Calculated properties

Formula  Symmetry  System  Method  Result
Zr$_{4}$Si$_{2}$CN  No. 164  -2.25% (0001) biaxial strain  GGA-PBEsol  volume 15.0 Å³ per atom
CaMgS$_{2}$  No. 123  -  TASK  hole mass (harmonic mean over directions) 0.557 m_e
CrCu$_{4}$  No. 12  -  GGA-PBEsol  volume 11.3 Å³ per atom
NiAs-type magnesium selenide  -  +1.5% (0001) biaxial strain  GGA-PBEsol  lowest optical phonon at the zone centre (negative if imaginary) 122.7 cm⁻¹; mean lattice thermal conductivity at 300 K 4.038 W/(m K); lattice thermal conductivity across the c axis at 300 K 3.495 W/(m K); lattice thermal conductivity along the c axis at 300 K 5.125 W/(m K); mean lattice thermal conductivity at 300 K with a single isotope of each element 4.144 W/(m K)
Rb$_{4}$AgH$_{5}$  No. 166  -  BLYP  calculated smallest direct gap 1.455 eV
NbPdAl  No. 107  -  r²SCAN  density 8.086 g/cm³; mean distance to the nearest neighbour 2.655 Å; lattice constant a 2.888 Å; lattice constant c 11.14 Å; mean distance from the Al site to its 12 nearest neighbours 2.759 Å
Ti$_{3}$MoC$_{4}$  No. 166  -  GFN1-xTB (tight binding)  bulk modulus 230 GPa
Pt$_{3}$Au$_{2}$  No. 164  +2% (11$\bar{2}$0) biaxial strain  PET-OMAD-S (machine-learned potential)  lowest optical phonon at the zone centre (negative if imaginary) 20.14 cm⁻¹
Ge4SSeTe2  R3m  at 3 GPa  HSE  calculated smallest direct gap 0.722 eV
BaLu$_{2}$Ag$_{3}$  No. 123  -  GGA-PBEsol  bulk modulus 58 GPa
CsRbMg$_{2}$Sb$_{2}$  No. 99  -  PET-MAD-S 1.6 (machine-learned potential)  elastic constant C44 9.92 GPa; Poisson's ratio (Hill average) 0.227; longitudinal speed of sound in a polycrystal 3.077 km/s; transverse speed of sound in a polycrystal 1.829 km/s; elastic Debye temperature 183.9 K
Ta4Nb2C3  P3m1  -  HSE12s+SOC  calculated band gap 0.00 eV